Simulation summary

Task: estimate the r²SCAN result for LaYRh4In2 in P-6m2.
Answer: La 5d partial density of states at the Fermi level per eV per La atom 0.60, La 4f partial density of states at the Fermi level per eV per La atom 0.038, Y 4d partial density of states at the Fermi level per eV per Y atom 0.39, Rh 4d partial density of states at the Fermi level per eV per Rh atom 0.47, In 5s partial density of states at the Fermi level per eV per In atom 0.072 and In 5p partial density of states at the Fermi level per eV per In atom 0.28

Task: estimate the r²SCAN result for NiRu2IrAl4 in R-3m.
Answer: Ni 3d partial density of states at the Fermi level per eV per Ni atom 0.16, Ru 4d partial density of states at the Fermi level per eV per Ru atom 0.29, Ir 5d partial density of states at the Fermi level per eV per Ir atom 0.14 and Al 3p partial density of states at the Fermi level per eV per Al atom 0.076